Simulation summary

Task: estimate the ωB97M-V//ωB97X-D3(BJ) result for the gas-phase dissociation ScH(tBu)2⁺ → ScH(tBu)⁺ + tBu (remark: not checked against measurements).
Answer: energy change on dissociation at 0 K 1.43 eV

Q: What does ωB97M-V//ωB97X-D3(BJ) give for the gas-phase dissociation SbCl2(NEt2)⁺ → SbCl(NEt2)⁺ + Cl (remark: not checked against measurements; the ion is at best metastable)?
A: The energy change on dissociation at 0 K is 2.24 eV.

Q: What does ωB97M-V//ωB97X-D3(BJ) give for the gas-phase dissociation TiCl3(hfac)⁻ → TiCl2(hfac) + Cl⁻ (hfac: hexafluoroacetylacetonato) (remark: not checked against measurements; far from the other functionals)?
A: The energy change on dissociation at 0 K is 2.53 eV.

Q: What does ωB97M-V//ωB97X-D3(BJ) give for the gas-phase dissociation Si(OMe)3(acac)⁺ → Si(OMe)2(acac) + OCH3⁺ (rearranged) (acac: acetylacetonato) (remark: not checked against measurements)?
A: The energy change on dissociation at 0 K is 2.13 eV.

Task: estimate the ωB97M-V//ωB97X-D3(BJ) result for the gas-phase dissociation NiH(dmamp)⁺ → Ni(dmamp) + H⁺ (dmamp: 1-dimethylamino-2-methyl-2-propoxo) (remark: not checked against measurements).
Answer: energy change on dissociation at 0 K 8.35 eV

Q: What does ωB97M-V//ωB97X-D3(BJ) give for the gas-phase dissociation TeH(NMe2)⁺ → TeH + NMe2⁺ (rearranged) (remark: not checked against measurements; the ion is at best metastable)?
A: The energy change on dissociation at 0 K is -0.16 eV.

Q: What does ωB97M-V//ωB97X-D3(BJ) give for the gas-phase dissociation SbCl3(OMe2)⁺ → SbCl2(OMe2) + Cl⁺ (remark: not checked against measurements)?
A: The energy change on dissociation at 0 K is 7.07 eV.

Task: estimate the ωB97M-V//ωB97X-D3(BJ) result for the gas-phase dissociation LaCp2H⁺ (rearranged) → LaCpH⁺ + Cp (remark: not checked against measurements).
Answer: energy change on dissociation at 0 K 2.77 eV